{"formula": "m-hafnium dioxide", "case": "Rhᵢ defect, charge +2, spin 1/2, about Ci symmetry, nucleus: O with 3 Hf at 2.04 to 2.12 Å, 4.99 Å from the atom with the most spin, mean of 2 alike", "xc": "HSE06", "principal ¹⁷O hyperfine value (smallest in size) [MHz]": -0.33, "principal ¹⁷O hyperfine value (middle in size) [MHz]": -0.35, "principal ¹⁷O hyperfine value (largest in size) [MHz]": -2.11, "core-polarization part of the isotropic ¹⁷O hyperfine coupling [MHz]": 0.38}